DFT results

PBE0-D3(BJ)//ωB97X-D3(BJ) run on product complex of the gas-phase reaction Si(OCH3)3(CH2CH2CH3) + SiF(OH)(OSiH3)2 → Si(OCH3)2(CH2CH2CH3)(OSiF(OSiH3)2) + CH3OH, singlet; second reactant: a molecular model of a silanol beside a fluoride; surface modeled: silica (remark: not checked against measurements) finished: ΔH_298 with respect to the isolated reactants = -74.5 kJ mol⁻¹
PBE0-D3(BJ)//ωB97X-D3(BJ) run on reactant complex of the gas-phase abstraction Pt(MeCp)(CH3)3 + Cl → Pt(MeCp)(CH2)(CH3)2 + HCl, doublet (remark: not checked against measurements) finished: ΔH_298 with respect to the isolated reactants = -130.7 kJ mol⁻¹
PW6B95-D3(BJ)//ωB97X-D3(BJ) run on the product complex of the gas-phase reaction HfCp2Cl2 + cyclo[NHSiH2NHSiH2] → Hf(cyclo[NSiH2NHSiH2])Cp2Cl + HCl, singlet; second reactant: a molecular model of a silazane ring of two Si; surface modeled: silicon nitride (remark: not checked against measurements; a structure keeps a stray imaginary mode) finished: ΔH_298 with respect to the isolated reactants = 31.0 kJ mol⁻¹
r2SCAN-D4//ωB97X-D3(BJ) run on reactant complex of the gas-phase addition Nb((CH3)3CN)(N(CH3)2)3 + HCl → Nb((CH3)3CNH)(N(CH3)2)3Cl, singlet (remark: not checked against measurements) finished: ΔH_298 with respect to the isolated reactants = -42.7 kJ mol⁻¹
ωB97M-V//ωB97X-D3(BJ) run on reactant complex (RC) for the ligand-exchange reaction RhCl(CO)₂ + SiH(CH₃)₃ → RhH(CO)₂ + SiCl(CH₃)₃ in the gas phase, singlet (remark: not checked against measurements) finished: ΔH_298 with respect to the isolated reactants = -99.8 kJ mol⁻¹
ωB97M-V//ωB97X-D3(BJ) run on reactant-side complex of the vapor-phase reaction between MoO₂Cl₂ and C₆H₅OH that produces MoO(OC₆H₅)(OH)Cl₂, singlet; second reactant: a molecular model of a phenolic hydroxyl; surface modeled: an oxidised carbon mask, or a resist (remark: not checked against measurements) finished: ΔH_298 with respect to the isolated reactants = -32.0 kJ mol⁻¹
PBE0-D3(BJ)//ωB97X-D3(BJ) run on reactant complex of the gas-phase oxidative addition Ru(tmm)(CO)2 + SiH2Cl2 → Ru(SiH2Cl)(tmm)Cl(CO)2, singlet; tmm: trimethylenemethane (remark: not checked against measurements) finished: ΔH_298 with respect to the isolated reactants = -134.8 kJ mol⁻¹
r2SCAN-D4//ωB97X-D3(BJ) run on the product complex of the gas-phase reaction Si(OCH3)3(CH2CH2CH3) + Si(O)(OSiH3)3 → Si(OCH3)3(CHCH2CH3) + Si(OH)(OSiH3)3, doublet; second reactant: a molecular model of a non-bridging oxygen, which is an Si-O radical; surface modeled: silica (remark: not checked against measurements) finished: ΔH_298 with respect to the isolated reactants = -155.3 kJ mol⁻¹
PW6B95-D3(BJ)//ωB97X-D3(BJ) run on intermediate of the gas-phase reaction Al(CH3CH(CH3)O)(CH3)2 + Si(OH)3(Si(OH)3) → Al(Si(OH)3)(CH3)2 + Si(OH)3(OCH(CH3)2), singlet, whose only reacting bonds are the old Al-O and the new Si-O; second reactant: a molecular model of an oxygen vacancy, which is an Si-Si bond; surface modeled: silica (remark: not checked against measurements) finished: ΔH_298 with respect to the isolated reactants = -78.7 kJ mol⁻¹
PBE0-D3(BJ)//ωB97X-D3(BJ) run on reactant complex (RC) for the ligand-exchange reaction NbBr₅ + Al(C₂H₅)₃ → Nb(C₂H₅)Br₄ + Al(C₂H₅)₂Br in the gas phase, singlet (remark: not checked against measurements) finished: ΔH_298 with respect to the isolated reactants = -45.0 kJ mol⁻¹
PBE0-D3(BJ)//ωB97X-D3(BJ) run on intermediate in the gas-phase ligand-exchange reaction Rh(CH₂CHCH₂)₃ + AlI₃ → Rh(CH₂CHCH₂)₂I + Al(CH₂CHCH₂)I₂, singlet, with both the old and the new bonds (remark: not checked against measurements) finished: ΔH_298 with respect to the isolated reactants = -102.2 kJ mol⁻¹
PW6B95-D3(BJ)//ωB97X-D3(BJ) run on reactant complex of the gas-phase ligand exchange SiH3N(CH3)2 + Al(CH3)3 → SiH2(CH3)(N(CH3)2) + AlH(CH3)2, singlet (remark: not checked against measurements) finished: ΔH_298 with respect to the isolated reactants = -91.6 kJ mol⁻¹